## PbMg2Ca (P4/mmm, no. 123)
GGA-PBEsol results
D(E) averaged from about 0.2 eV below to about 0.2 eV above E_F: 0.550 states/eV per atom
mean carrier speed at the Fermi energy: 6.551 10⁵ m/s

## ZrHf4CN4 (Imm2, no. 44), -2.4% biaxial strain in the (001) plane, other dimensions held
LAK results
D(E) averaged from about 0.2 eV below to about 0.2 eV above E_F: 0.258 states/eV per atom